Simulation summary

- α-cristobalite SiO2(101) with a single-silanol density of 4.9 nm⁻², band of the O-H stretch of weakly hydrogen-bonded OH bonded to Si (one mode per cell) at the reacting site after the step O-MoCl4* + H2S → O-MoCl3(SH)* + HCl (earlier: MoCl5 binds at O-H and loses Cl as HCl), in-plane cell area of 1.6 nm²: PBEsol (remark: such values missed their lab check in r2SCAN+rVV10; the product may have lower forms) wave number (harmonic) 3480 1/cm